First-principles data

KNpRhS3 (space group Cmcm)
functional: r2SCAN
magnetic moment: 0.00 μB per atom

NiYZn (space group Pmma)
functional: r2SCAN
L*: 80
CIELAB a*: 2
b* coordinate in CIELAB colour space: 2
chroma in the CIE L*a*b* colour space: 2

CrMnZn (space group Imm2)
functional: r2SCAN
magnetic moment: 0.09 μB per atom

YGa (space group Cmcm)
functional: r2SCAN
reflectance (λ = 450 nm): 39 %
reflectance (λ = 550 nm): 44 %
reflectance (λ = 633 nm): 47 %
reflectance (λ = 650 nm): 48 %

AsLa8Sb4Se3 (space group R-3m)
functional: r2SCAN+rVV10
reflectance (λ = 450 nm): 33 %
reflectance (λ = 550 nm): 31 %
reflectance (λ = 633 nm): 31 %
reflectance (λ = 650 nm): 30 %

MgZrPd2Ag2In2 (space group P-4m2)
functional: r2SCAN
Zr 4d electron count per atom (filled states): 3.0
centroid of the occupied Zr 4d PDOS (E_F = 0): -2.42 eV
Pd 4d electron count per atom (filled states): 9.4
centroid of the occupied Pd 4d PDOS (E_F = 0): -3.30 eV
Ag 4d electron count per atom (filled states): 9.8
centroid of the occupied Ag 4d PDOS (E_F = 0): -5.56 eV

In5Pd6Zn (space group Immm)
functional: r2SCAN
bulk modulus B: 135 GPa

CoCuPt14 (space group Amm2)
functional: HSE06
calculated electronic band gap: 0.00 eV

CoGa2Se4 (space group P-3m1)
functional: r2SCAN+rVV10
elastic stiffness C11: 111 GPa
elastic stiffness C12: 36.0 GPa
elastic stiffness C13: 14.5 GPa
elastic stiffness C33: 53.2 GPa
elastic stiffness C44: 10.5 GPa
elastic stiffness C14: 3.0 GPa

CaSi6Sr2 (space group P6/mmm)
functional: r2SCAN
Si 3p electron count per atom (filled states): 3.3
centroid of the occupied Si 3p PDOS (E_F = 0): -3.92 eV

NH4TcO4 (space group I41/a)
functional: r2SCAN+rVV10
N 2p electron count per atom (filled states): 4.2
VBM-referenced center of mass of the occupied N 2p partial DOS: -6.17 eV
H 1s electron count per atom (filled states): 0.4
VBM-referenced center of mass of the occupied H 1s partial DOS: -6.27 eV
Tc 4d electron count per atom (filled states): 4.2
VBM-referenced center of mass of the occupied Tc 4d partial DOS: -3.88 eV

HgNpRbTe3 (space group Cmcm)
functional: r2SCAN+rVV10
Rb 4p electron count per atom (filled states): 6.0
VBM-referenced center of mass of the occupied Rb 4p partial DOS: -11.91 eV
Hg 5d electron count per atom (filled states): 9.9
VBM-referenced center of mass of the occupied Hg 5d partial DOS: -7.73 eV
Np 6d electron count per atom (filled states): 2.0
Np 5f electron count per atom (filled states): 4.2

PbEuBr4 (space group R-3m)
functional: r2SCAN+rVV10
average Bader volume per Pb atom: 25.5 Å3
average Bader volume per Eu atom: 21.3 Å3
average Bader volume per Br atom: 40.6 Å3

Mn2Co4GaSi (space group R-3m)
functional: r2SCAN
reflectance (λ = 450 nm): 54 %
reflectance (λ = 550 nm): 45 %
reflectance (λ = 633 nm): 42 %
reflectance (λ = 650 nm): 43 %

Ca2Zn15In2 (space group R-3m)
functional: r2SCAN
elastic stiffness C11: 134 GPa
elastic stiffness C12: 45.8 GPa
elastic stiffness C13: 41.1 GPa
elastic stiffness C33: 154 GPa
elastic stiffness C44: 46.8 GPa
elastic stiffness C14: -0.6 GPa

Nb2NiTe5 (space group Cmcm)
functional: r2SCAN+rVV10
Ni 3d electron count per atom (filled states): 8.9
centroid of the occupied Ni 3d PDOS (E_F = 0): -2.06 eV
Nb 4d electron count per atom (filled states): 4.3
centroid of the occupied Nb 4d PDOS (E_F = 0): -2.64 eV
Te 5s electron count per atom (filled states): 1.8
centroid of the occupied Te 5s PDOS (E_F = 0): -11.40 eV

C9H8O (space group P21/c)
functional: r2SCAN+rVV10
Bader partial charge averaged over C sites: 0.08 e
Bader partial charge averaged over H sites: 0.06 e
Bader partial charge averaged over O sites: -1.19 e

Pt2Se3Tl (space group P-3m1)
functional: r2SCAN
VB1–VB2 splitting: 0.47 eV

Cl4FrTl3 (space group Cmmm)
functional: r2SCAN+rVV10 shifted to the HSE06 gap
static refractive index n(0): 1.94
ε_∞: 3.76
refractive index at 589 nm: 2.00
zero-frequency electronic birefringence Δn(0): 0.005
birefringence (λ = 589 nm): 0.005
Abbe no.: 20

Cu5Mg6Pt (space group Cmmm)
functional: r2SCAN
imaginary dielectric function ε_2 (interband only) at 3 eV: 5.4
imaginary dielectric function ε_2 (interband only) at 5 eV: 4.1

Ba7O24SrTi8 (space group I4mm)
functional: r2SCAN
electron effective mass for density of states calculations: 1.3 m_0
N_c at room temperature: 3.7e+19 cm^-3
gap to the next-higher conduction band: 0.01 eV
hole effective mass m_p*: 1.6 m_0
m_h* (DOS): 3.1 m_0
effective density of states in the valence band at room temperature: 1.4e+20 cm^-3

Se4Sn2Y (space group Cmcm)
functional: r2SCAN+rVV10
Y 4d electron count per atom (filled states): 1.8
Sn 5s electron count per atom (filled states): 1.7
centroid of the occupied Sn 5s PDOS (E_F = 0): -6.05 eV
Sn 5p electron count per atom (filled states): 1.8
Se 4p electron count per atom (filled states): 4.6
centroid of the occupied Se 4p PDOS (E_F = 0): -2.95 eV

Fr2KRhF6 (space group Fm-3m)
functional: r2SCAN
formation energy relative to the convex hull: 0.0 meV atom⁻¹
calculated density: 6.08 g cm⁻³
SOC-corrected formation energy: -2.629 eV/atom

Ca7Tl3N2 (space group Cmmm)
functional: r2SCAN
σ_abs/V for a small spherical nanoparticle in water at λ = 400–700 nm: 20 μm²/μm³
σ_abs/V for a small spherical nanoparticle in water at λ = 700–1350 nm: 11 μm²/μm³